Computed values

Compound & Case & Theory & Remark & Overall reaction energy per atom removed [eV] \\
\hline
fluorinated m-ZrO$_{2}$($\bar{1}$11) with 18.0 F/nm² & reaction Zr* + 4 F* + 4 SiCl4(g) → Zr vacancy + ZrCl4(g) + 4 SiFCl3(g) at a top Zr atom (originally bonded to 6 F; already out on the surface, 6.4 Å from its lattice site), rebuilt surface geometry, in-plane cell area 1.33 nm² & r²SCAN+rVV10 & this method missed its lab check on which materials etch; the surface has many rebuilt forms, and lower ones may exist; the surface is metastable, as it has a lower form & 1.14 \\
alpha-AlF$_{3}$(11$\bar{2}$0) & reaction Al* + 3 F* + HCOOH(g) → Al vacancy + AlF2(HCOO)(g) + HF(g) at a top Al atom (originally bonded to 5 F), lateral cell area of 1.39 nm² & RPBE//r²SCAN+rVV10 & r2SCAN+rVV10 missed its lab check on which materials etch & 2.06 \\
alpha-PdCl$_{2}$(110) & reaction Pd* + 2 Cl* + 2 CH3OH(g) → Pd vacancy + Pd(OCH3)2(g) + 2 HCl(g) at a top Pd atom (originally bonded to 4 Cl), lateral cell area of 1.55 nm² & RPBE//r²SCAN+rVV10 & r2SCAN+rVV10 missed its lab check on which materials etch & 3.55 \\
fluorinated rutile SnO2(110), with 9.3 F per nm² & reaction Sn* + 4 F* + 4 CF3COOH(g) → Sn vacancy + Sn(CF3COO)4(g) + 4 HF(g) at a top Sn atom (originally bonded to 5 O and 1 F), 1.29 nm² cell & RPBE//r²SCAN+rVV10 & r2SCAN+rVV10 missed its lab check on which materials etch; sensitive to the slab's thickness & 3.27 \\
(10$\bar{1}$0) LaCl$_{3}$ & reaction La* + 3 Cl* + 3 Hdmae(g) → La vacancy + La(dmae)3(g) + 3 HCl(g) (dmae = 2-dimethylaminoethoxide) at a top La atom (originally bonded to 8 Cl), lateral cell area of 1.96 nm² & ωB97M-V//r²SCAN+rVV10 & r2SCAN+rVV10 missed its lab check on which materials etch & 5.78 \\
($\bar{1}$11) HfF$_{4}$ & reaction Hf* + 4 F* + Ga(NMe2)3(g) → Hf vacancy + HfF3(NMe2)(g) + GaF(NMe2)2(g) at a top Hf atom (originally bonded to 6 F), lateral cell area of 1.78 nm² & RPBE//r²SCAN+rVV10 & r2SCAN+rVV10 missed its lab check on which materials etch & 1.42 \\
ScF3(100) at its sixfold site & reaction Sc* + 3 F* + 2 HBr(g) → Sc vacancy + ScFBr2(g) + 2 HF(g) at a top Sc atom (originally bonded to 6 F), 1.62 nm² cell & r²SCAN+rVV10 & this method missed its lab check on which materials etch; includes a rearrangement of the surface; the vacancy's form may be peculiar to r2SCAN+rVV10 & 4.73 \\
bare NiO(100) & reaction Ni* + 2 HCl(g) + TMEDA(g) → Ni vacancy holding 2 H + NiCl2(TMEDA)(g) (TMEDA = tetramethylethylenediamine) at a top Ni atom (originally bonded to 5 O), 1.38 nm² cell & rev-vdW-DF2//r²SCAN+rVV10 & not checked against measurements; its electronic state is in doubt & -1.79 \\